Simulation summary

[r²SCAN] CsHf2Te3 (P-6m2): mass density = 7.41 g/cm3, formation energy with respect to competing phases = 153 meV atom⁻¹, crystal binding energy relative to isolated atoms = 4.25 eV per atom, density of states at the Fermi energy = 0.45 per eV per atom
[r²SCAN+rVV10] palladium platinum sulfide (PdPtS4) (No. 14): mass density = 6.08 g/cm3, formation energy with respect to competing phases = 38 meV atom⁻¹, crystal binding energy relative to isolated atoms = 4.17 eV per atom
[r²SCAN] lead iridium oxide (Pb2Ir2O7) (No. 227): mass density = 11.16 g/cm3, formation energy with respect to competing phases = -25 meV atom⁻¹, crystal binding energy relative to isolated atoms = 4.72 eV per atom
[r²SCAN+rVV10] Ga2Al2GeSb2Te (No. 16): mass density = 4.79 g/cm3, crystal binding energy relative to isolated atoms = 3.44 eV per atom
[LAK] Be11Al2Si11P24 (No. 1), non-spin-polarized: mass density = 2.42 g/cm3
[r²SCAN] TiMn6Al5 (Immm): mass density = 4.98 g/cm3, formation energy with respect to competing phases = 17 meV atom⁻¹, crystal binding energy relative to isolated atoms = 3.81 eV per atom, density of states at the Fermi energy = 0.47 per eV per atom
[r²SCAN] Ni3Ir2Zn4GeSb (No. 156): mass density = 10.88 g/cm3, formation energy with respect to competing phases = 79 meV atom⁻¹, crystal binding energy relative to isolated atoms = 3.91 eV per atom, density of states at the Fermi energy = 0.45 per eV per atom
[r²SCAN] intermetallic SrTbIr4 (No. 166): mass density = 15.21 g/cm3, density of states at the Fermi energy = 0.85 per eV per atom